An O atom (bonded to 2 Ga and 1 Zn; 3.01 Å from the defect) at an O vacancy (charge 0; the missing O was bonded to 2 Ga and 1 Zn; nearest metals Ga at 1.6 Å, Ga at 1.6 Å, Zn at 2.0 Å, Zn at 3.8 Å and In at 3.8 Å) in InGaZnO₄ with an amorphous structure was studied in DFT-r2SCAN (remark: such values missed their lab check; a learned potential made the glass), where its ¹⁷O C_Q equals 4.08 MHz and its asymmetry parameter η of the electric field gradient tensor equals 0.76. An O atom (bonded to 2 Ga and 1 Zn; 2.56 Å from the defect) at an O vacancy holding two H (charge +2; as one H on metal and a hydroxyl; the missing O was bonded to 2 In, 1 Ga and 1 Zn; nearest metals Ga at 1.7 Å, In at 2.2 Å, Zn at 2.6 Å, In at 2.7 Å and Ga at 3.7 Å) in amorphous In-Ga-Zn oxide (In:Ga:Zn = 1:3:2) was studied in HSE06 on r2SCAN geometries (remark: such values missed their lab check; a learned potential made the glass), where its ¹⁷O C_Q equals 4.65 MHz. Within DFT-r2SCAN, an O atom (bonded to 2 In and 1 Ga; 2.47 Å from the defect) at an O vacancy holding one H (charge -1; as H on metal; the missing O was bonded to 3 In; nearest metals In at 1.9 Å, In at 2.2 Å, In at 2.4 Å, In at 2.5 Å and Ga at 3.6 Å) in In-Ga-Zn oxide (amorphous, 5:1:6 metal atomic ratio) (remark: such values missed their lab check; a learned potential made the glass; it may ionize in a larger cell; metals trap two of the electrons, and in HSE06 such forms are almost never as stable as charge +1; includes a lasting rearrangement of the glass) is found to have a ¹⁷O C_Q of 5.18 MHz and an asymmetry parameter η of the electric field gradient tensor of 0.37.